Simulation summary

Formula & Symmetry & System & Functional & Remark & Result \\
\hline
Al1 Fe1 V2 & I4/mmm, no. 139 & - & r2SCAN + spin-orbit coupling & - & MAE density -0.29 MJ/m³; MCA energy -0.032 meV per magnetic atom \\
Bi2 O2 S3 Sr2 & C2/m, no. 12 & fluorine replacing sulfur (FS), Wyckoff 4i, x = 0.37, y = 0, z = 0.29, growth conditions giving the defect its lowest formation energy & r2SCAN with HSE06 band edges & further charges may be stable & formation energy at the VBM for charge state +1 0.18 eV \\
O5 P1 Rb1 Ti1 & Pna2$_{1}$, no. 33 & niobium replacing titanium (NbTi), lattice site 4a (0.13 0.5 0.57), growth environment most favourable for its incorporation & r2SCAN with HSE06 band edges & - & formation energy at the VBM for charge state +1 -3.96 eV; formation energy at the VBM for charge state 0 0.06 eV \\
Au1 Cl1 Cs2 Hg1 & P4/nmm, no. 129 & - & r2SCAN+rVV10 & - & zz component of the Au electric-field-gradient tensor in its principal axis system -4.15 ×10²¹ V/m²; Au-site field-gradient asymmetry parameter 0.00; unsigned quadrupole coupling constant (QCC) of Au 54.9 MHz; frequency of the uppermost Au NQR line 27.4 MHz; zz component of the Hg electric-field-gradient tensor in its principal axis system 0.89 ×10²¹ V/m²; Hg-site field-gradient asymmetry parameter 0.00 \\
Mg1 Sb2 Y1 & P4/nmm, no. 129 & - & r2SCAN+rVV10 & - & minimum magnesium–antimony bond distance d$_{min}$ 2.92 Å; distance between nearest antimony atoms 3.07 Å; minimum yttrium–antimony bond distance d$_{min}$ 3.19 Å \\
Au1 Ga3 Sr1 & I4mm, no. 107 & - & DFT (r2SCAN) & - & zz component of the Au electric-field-gradient tensor in its principal axis system -9.20 ×10²¹ V/m²; Au-site field-gradient asymmetry parameter 0.00 \\
Cs1 Fe1 Mo2 O8 & P$\bar{3}$, no. 147 & 300 K & r2SCAN+U & - & lattice thermal conductivity κ$_{L}$ in the a direction 1.8 W/(m K); b-direction phonon thermal conductivity k$_{ph}$ 1.8 W/(m K); lattice thermal conductivity along the c axis 0.54 W/(m K) \\
Ni(111) bonded to LiTaO$_{3}$(11$\bar{2}$0) & - & - & r2SCAN+rVV10 with HSE06 band edges & - & φ$_{Bn}$ 1.48 eV \\